DFT results

According to a mean-field microkinetic model on r²SCAN+rVV10//rev-vdW-DF2 (worse than guessing on published processes), the thermal ALD recipe for Rh on Rh(111) (Rh(acac)3 dose, purge, HCOOH dose, purge) (doses: 10 Pa for 2 s then 100 Pa for 10 s, with 5 s purges, acac: acetylacetonate) (remark: this model missed its lab check; the model has no sink for the precursor's carbon, so any that stays limits growth; the slab's lower magnetic state isn't used; self-limited growth, with solid C favoured) has a net growth per cycle (GPC) of Rh at 400 °C of 0.78 atoms/nm².